DFT results

We ran DFT-r2SCAN on AlMnNi₂ (P4/mmm, tetragonal) and found that its width of hyperbolic range is 0.00 eV and its mean interband ε2 from 800 to 2500 nm is 24.
When Cu₂F₇K₂Rb (I4/mmm, tetragonal) is calculated with DFT-r2SCAN, the magnetic moment is 0.00 μB/atom.
We ran r2SCAN with spin–orbit coupling on Bi3ScSe6 (P21/m) and found that its valence spin splitting is 0.00 meV, its valence spin splitting coefficient α is 0.00 eV Å, its conduction spin splitting is 0.00 meV and its conduction spin splitting coefficient α is 0.00 eV Å.
When C₄Fe₃NaO₁₂ (R32, rhombohedral) is calculated with r2SCAN+U, the nearest neighbours (C–O) is 1.27 Å, the nearest neighbours (Fe–O) is 2.03 Å and the nearest neighbours (Na–O) is 2.43 Å.
When Ag₂Br₆Sb (Pnnm, orthorhombic) is calculated with r2SCAN+rVV10, the unscreened plasma energy of free electrons is 1.09 eV, the least unscreened plasma energy over polarisations is 0.89 eV, the lowest plasmon is 16.46 eV, the sunlight absorbed by an opaque piece is 81 %, the daylight through a 10 nm film is 82 % and the width of hyperbolic range is 0.02 eV.
We ran r2SCAN+U on O₄TaTi (Pc, monoclinic) and found that its elastic constant (C44) is 82.1 GPa, its elastic constant (C55) is 103 GPa, its elastic constant (C66) is 87.9 GPa, its elastic constant (C15) is -4.3 GPa, its elastic constant (C25) is 7.9 GPa and its elastic constant (C35) is -43.4 GPa.
When F₆MnTl₂Zn (Fm-3m, cubic) is calculated with r2SCAN+U, the Neel temperature is 2.1 K, the mean field temperature is 5.4 K, the Curie Weiss temperature is -15 K, the magnon bandwidth is 1.1 meV, the fastest magnon speed is 0.68 km/s and the slowest magnon speed is 0.13 km/s.
We ran DFT-r2SCAN on InNiPdTi (F-43m, cubic) and found that its colour CIELAB (L*) is 75, its colour CIELAB (a*) is 1, its colour CIELAB (b*) is -2 and its colour CIELAB (C*) is 2.
We ran DFT-HSE06 on K2Sr3Mn2(P2O7)3 (P21) and found that its calculated least direct gap is 5.51 eV.
We ran r2SCAN+rVV10 on Ag2CuCl2F (Cmc21) and found that its volume is 17.9 Å³/atom.
When Pa₂Rb₃Se₆Tl (C2/m, monoclinic) is calculated with r2SCAN+rVV10, the energy above hull is 22 meV/atom, the cohesive energy is 4.37 eV/atom, the density is 5.86 g/cm³ and the formation energy with spin-orbit coupling is -1.461 eV/atom.
We ran DFT-r2SCAN on Ti2TaAl3 (Cmmm) and found that its states at the Fermi level is 0.59 per eV per atom.
When Zr3Ir2AuZn3 (P-62m) is calculated with DFT-r2SCAN, the states at the Fermi level is 0.51 per eV per atom.
We ran DFT-HSE06 on C3H4AgN3 (Pna21) and found that its calculated band gap is 5.31 eV.
When Al₂Ir₃Ti₂ (R-3m, rhombohedral) is calculated with DFT-r2SCAN, the absorption of a small sphere in water (400 to 700 nm) is 9.0 μm²/μm³ and the absorption of a small sphere in water (700 to 1350 nm) is 3.4 μm²/μm³.
When FeSb₂ (iron diantimonide) (I4/mcm, tetragonal) is calculated with DFT-r2SCAN, the resistivity times mean free path along worst axis is 15.2 ×10⁻¹⁶ Ω m² and the spin polarisation of current is 51 %.